DFT-HSE06 gives Ni on Si's site near the interface of pseudomorphic Si0.75Ge0.25 on Si(001) (1.9 Å into the Si from interface 1, at a site bonded to 4 Si) (remark: one site in one model) a vertical level above valence band of Si0.75Ge0.25 (charge -1 to -2) of 0.88 eV, a relaxation energy after the vertical transition (charge -1 to -2) of 0.12 eV, a vertical level above valence band of Si0.75Ge0.25 (charge -2 to -1) of 0.64 eV, a relaxation energy after the vertical transition (charge -2 to -1) of 0.12 eV and a mass-weighted displacement ΔQ between the charge states (-1/-2) of 1.8 amu^½ Å.
DFT-HSE06 gives a regular Hf atom (as a self-trapping site) near the interface of HfO2/SiO2 on Si0.75Ge0.25(001) strained to Si (0.7 Å into the amorphous SiO2 from interface 2, the first interface of SiO2 with HfO2, at a site bonded to 5 O) (remark: one site in one model; one charge is only metastable; this method missed its lab check; includes rebonding) a vertical level above valence band of Si0.75Ge0.25 (charge -1 to 0) of 0.03 eV, a relaxation energy after the vertical transition (charge -1 to 0) of 1.40 eV and a mass-weighted displacement ΔQ between the charge states (0/-1) of 6.4 amu^½ Å.
DFT-HSE06 gives a Ge vacancy near the interface of SiO2 on Si0.75Ge0.25(001) strained to Si (2.1 Å into the Si0.75Ge0.25 from interface 1, at a site bonded to 1 Ge + 3 Si) (remark: one site in one model; one charge is only metastable; the defect moves or rebonds away from this site; includes a wider rearrangement of the stack; its rebonding leaves an atom further out short of a bond; this method missed its lab check; includes rebonding) a vertical level above valence band of Si0.75Ge0.25 (charge +1 to 0) of 0.27 eV, a relaxation energy after the vertical transition (charge +1 to 0) of 0.47 eV and a mass-weighted displacement ΔQ between the charge states (+1/0) of 3.3 amu^½ Å.